{"formula": "amorphous In-Ga-Zn oxide (In:Ga:Zn = 2:2:1)", "case": "O atom (bonded to 1 In and 2 Ga; 3.84 Å from the defect) at interstitial H (charge -1; as H on metal; nearest metals In at 1.7 Å, Ga at 2.5 Å, Ga at 2.6 Å, Zn at 3.2 Å and Ga at 3.3 Å)", "xc": "LAK on r2SCAN geometries", "remark": "such values missed their lab check; a learned potential made the glass; usually not the lowest form at this charge; includes a lasting rearrangement of the glass", "quadrupole coupling C_Q of ¹⁷O [MHz]": 5.00}
{"formula": "am-InGaZnO4", "case": "O atom (bonded to 1 In, 1 Ga and 1 Zn; to 1 In, 1 Ga and 2 Zn without the defect; 3.82 Å from the defect) at interstitial H (charge +1; as a hydroxyl; nearest metals Zn at 2.3 Å, Zn at 2.5 Å, In at 2.5 Å, In at 2.6 Å and In at 2.8 Å)", "xc": "HSE06 on r2SCAN geometries", "remark": "such values missed their lab check; a learned potential made the glass", "quadrupole coupling C_Q of ¹⁷O [MHz]": 4.82}
{"formula": "amorphous In-Ga-Zn oxide (In:Ga:Zn = 1:2:1)", "case": "O atom (bonded to 1 In, 2 Ga and 1 Zn at 2.00 to 2.10 Å), defect-free, quenched sample 1", "xc": "r2SCAN with semicore states", "remark": "such values missed their lab check; a learned potential made the glass; the sign means little, as η is near 1", "quadrupole coupling C_Q of ¹⁷O [MHz]": 2.47}
{"formula": "a-In–Ga–Zn–O with cation ratio In:Ga:Zn = 1:1:2", "case": "O atom (bonded to 1 In, 1 Ga and 2 Zn; to 1 In, 1 Ga and 1 Zn without the defect; 2.76 Å from the defect) at interstitial H (charge -1; as H on metal; nearest metals Zn at 1.7 Å, In at 2.0 Å, Zn at 2.5 Å, Ga at 3.1 Å and Zn at 3.1 Å)", "xc": "HSE06 on r2SCAN geometries", "remark": "such values missed their lab check; a learned potential made the glass; usually not the lowest form at this charge", "quadrupole coupling C_Q of ¹⁷O [MHz]": -2.41}